{"compound": "MgCdZn₄Te₆", "space_group": "Pmm2", "method": "PBEsol", "remark": "without LO-TO splitting", "ω_max(Γ) [cm^-1]": 292}
{"compound": "AlB4N5", "space_group": "Imm2", "method": "GFN1-xTB (tight binding)", "bulk modulus B0 [GPa]": 298}
{"compound": "Ag₃Cd", "space_group": "Pm-3m", "method": "PET-OMat-S (machine-learned potential)", "V/N [A^3/atom]": 18.6}
{"compound": "In₂GaN₂As", "space_group": "P3m1", "system": "with the lattice vectors of In₂AlN₂As", "method": "PET-OMat-S (machine-learned potential)", "lowest zone-centre optic mode frequency (negative when imaginary) [cm^-1]": 22.94}